Crystal; Space group; System; Method; Remark; Result
AlGa₅Se₃S₃; -; neutral Se antisite on the Ga site (next to 1 Al, 2 S and 1 Se) in a sheet, 36-atom host supercell, chemical potentials taken from the elemental phases; GGA-PBE; doubtful: it includes the strain energy of another functional's geometry; E_f 1.92 eV
Cd₂ZnSeTe₂; Imm2; (010) facet, thickness t = 6.5 Å; PBE0@PBE; -; computed min. direct gap 2.675 eV
Cd2P3Cl; C2/c; -; GGA-PBE; -; "average high-frequency dielectric constant 8.511; orientationally averaged refractive index in the long-wavelength limit 2.917"
KRbSn₂O₃; R-3m; -; GGA-PBEsol; -; compression modulus 28 GPa
ZrTaC₂; R-3m; neutral interstitial H, 28-atom supercell; r²SCAN; -; average DOS within approximately ±0.4 eV of the Fermi level 0.258 states/eV per atom
Pd₆Ge₂Si; P-62m; (10-10) facet, thickness t = 5.8 Å; DFT-LDA; doubtful: it includes the strain energy of another functional's geometry; surface energy per unit area 1.67 J/m^2
Li₄AgF₅; C2/m; neutral Li vacancy (5-fold site), 30-atom supercell; GGA-PBE; -; "net μ_spin per cell 1 μB; maximum site-projected spin moment 0.215 μB"
K₂TaNbO₆; P4/mmm; neutral O vacancy (next to 2 Nb), 30-atom host supercell, chemical potentials taken from the elemental phases; GGA-PBEsol; -; E_f 5.35 eV
C49 TiSi₂; Cmcm; (001) facet, thickness t = 8.9 Å; DFT-LDA; -; average DOS within approximately ±0.2 eV of the Fermi level 0.353 states/eV per atom
ordered Cd₀.₂Zn₀.₈Se; R3m; -; GGA-PBEsol; -; volume per atom 23.5 A^3/atom
In₄PN₃; P-43m; Ge-on-P substitution, substituted fraction x = 1/4; PBE+D3; -; ΔE_sub 2.20 eV
MnFeGaAs; P2₁; (001) facet, thickness t = 14.0 Å; GGA-PBEsol; -; surface energy per unit area 1.61 J/m^2